Simulation summary

Within HSE06, Os on In's site in bixbyite In2O3 [Ia-3] (charge +1, spin 1, on the In site with 6 O at a mean 2.18 Å, about Ci symmetry, nucleus: In with 6 O at 2.11 to 2.22 Å, 3.83 Å from the atom with the most spin, mean of 2 alike) (remark: rough, as it's sensitive to the k-mesh; the isotropic part lacks core polarization) is found to have an isotropic ¹¹⁵In hyperfine coupling a of 25.9 MHz and an axial ¹¹⁵In hyperfine coupling b (A∥ = a + 2b) of 1.31 MHz.

Within r2SCAN, tungsten on the zinc site with added hydrogen near the interface of a-HfO2 on a-InGaZn4O7 (a-HfO2 side of interface 1, d = 0.3 Å) (remark: one site in one model; the passivant doesn't stay bonded at the defect; this method missed its lab check) is found to have a O-H bond length (charge state +5) of 0.975 Å, a harmonic O-H stretch wavenumber (charge state +5) of 3575 cm-1, an anharmonic O-H stretch wavenumber (charge state +5) of 3369 cm-1, a harmonic O-D stretch wavenumber (charge state +5) of 2602 cm-1 and an anharmonic O-D stretch wavenumber (charge state +5) of 2493 cm-1.

Within PBE0-D3(BJ)/SMD//B3LYP-D4, aqueous-phase scission of the aluminum–oxygen bond in AlF2(H2O)-OAl(OH)2(H2O) (a molecular model for Al2O3) by the HF2⁻ ion (explicit solvation by 3 further H2O, 1 mol dm⁻³ etchant, mechanism in which the metal first coordinates the new ligand) (remark: this method missed its lab check; the metal has fewer neighbors than in many solids, so may react far more easily than its film; the metal may hold too few waters; ωB97M-V's barriers on metals are below measured ones; forms with a further bridge, which can be much lower, were left out) is found to have a Gibbs energy barrier at 25 °C (largest rise from the reactants or any minimum reached first) of 31.7 kJ/mol and a log10 of the Eyring rate per bond in s⁻¹ (25 °C, 1 mol/L of etchant) of 7.2.

Within PBEsol, the band of the Si-O stretch of OH bonded to Si (the lower in wavenumber of 2 such; one mode per cell) at the reacting site after the step O-H* + SiMe3(NMe2) → O-SiMe2(NMe2)* + CH4 on a-SiO2 with 4.1 surface OH sites per nm² (1.5 nm² supercell) (remark: one small patch, and a learned potential made the glass; the product may have lower forms) is found to have a mean length of the stretching bonds of 1.635 Å.

Within r2SCAN, a Ge vacancy defect near the (001) Ge/HfO2 interface (HfO2/Ge(001) interface 1 at the upper face of the Ge, 1.8 Å deep in Ge, site with Ge coordination number 4) (remark: one site in one model; shallow levels aren't counted; the defect moves or rebonds away from this site; includes a wider rearrangement of the stack) is found to have a stable charge across the gap of Ge of 2 e.

Within r²SCAN on HSE06 geometries, Zr_Al-H_i in wurtzite AlN (charge +1, spin 1/2, about Cs symmetry, nucleus: N with 4 Al at 1.90 to 1.92 Å and 1 H at 2.04 Å, 2.04 Å from the atom with the most spin, mean of 2 alike) (remark: this charge is never the stable one; in a test radical the isotropic part was over 25% off the all-electron value) is found to have an isotropic ¹⁴N hyperfine coupling a of 15.5 MHz and an axial ¹⁴N hyperfine coupling b (A∥ = a + 2b) of 4.80 MHz.

single-layer NbOI2 with the NbOI2 structure (under +4% biaxial strain, homogeneous polarization switching with fixed lattice constants) was studied in r2SCAN (remark: not checked against measurements), where its switching barrier equals 212.63 meV per 8-atom cell.

Within HSE06 on r²SCAN geometries, an O atom (bonded to 1 In and 3 Zn; 3.50 Å from the defect) at interstitial H (charge -1; as a hydroxyl; nearest metals Zn at 2.3 Å, Zn at 2.4 Å, Zn at 2.5 Å, In at 2.9 Å and Zn at 2.9 Å) in amorphous 5:1:6 indium-gallium-zinc oxide (remark: such values missed their lab check; a learned potential made the glass; it may ionize in a larger cell; metals trap two of the electrons, and in HSE06 such forms are almost never as stable as charge +1; includes a lasting rearrangement of the glass) is found to have a quadrupole coupling C_Q of ¹⁷O of 3.46 MHz.

Within r2SCAN, an O atom (bonded to 4 In; 2.45 Å from the defect) at interstitial H (charge +1; as a hydroxyl; nearest metals Ga at 2.2 Å, In at 2.6 Å, In at 2.6 Å, In at 2.7 Å and In at 2.7 Å) in amorphous indium gallium oxide with an atomic In:Ga ratio of 3:1 (remark: not checked against measurements; a learned potential made the glass; without the cell's charged background, about 0.2 eV higher per unit of positive charge; with the core hole its sign may differ) is found to have an initial-state O 1s binding-energy shift (relative to its element's mean in the defect-free film) of 0.37 eV and an initial-state O 1s binding-energy shift (relative to the same atom without the defect) of 0.21 eV.

the gas-phase dissociative ionization e⁻ + W(CO)5(PMe3) → W(CO)5 + PMe3⁺ + 2 e⁻ was studied in ωB97M-V//ωB97X-D3(BJ) (remark: not checked against measurements), where its thermochemical threshold energy at 0 K equals 10.06 eV.

Within G0W0@ωB97X-D3(BJ)//ωB97X-D3(BJ), gaseous TiF2(OH) (name: difluoro(hydroxo)titanium) (remark: not checked against measurements) is found to have a binding energy of occupied level 1 (counted from the highest, with levels of like energy grouped) of 9.0 eV, a binding energy of occupied level 2 (counted from the highest, with levels of like energy grouped) of 12.8 eV, a binding energy of occupied level 3 (counted from the highest, with levels of like energy grouped) of 14.6 eV, a binding energy of occupied level 4 (counted from the highest, with levels of like energy grouped) of 14.9 eV, a binding energy of occupied level 5 (counted from the highest, with levels of like energy grouped) of 15.6 eV and a binding energy of occupied level 6 (counted from the highest, with levels of like energy grouped) of 17.8 eV.

the aqueous oxidation of the Si-Si bond of Si(SiH3)F2-SiH3 (a cluster model of silicon) by HO2⁻ (2 further explicit waters, etchant at 1 mol/L, multistep oxidation) was studied in ωB97M-V/SMD//B3LYP-D4 (remark: this method missed its lab check), where its Gibbs energy of the reactant complex relative to the separated reactants (25 °C) equals 21.6 kJ/mol, its Gibbs energy of the intermediate relative to the separated reactants (adduct, 25 °C) equals -44.7 kJ/mol, its Gibbs energy of the second transition state relative to the separated reactants (Si-O forms, Si-Si breaks, O-O breaks and H transfer, 25 °C) equals -17.0 kJ/mol and its Gibbs energy of the product complex relative to the separated reactants (25 °C) equals -595.7 kJ/mol.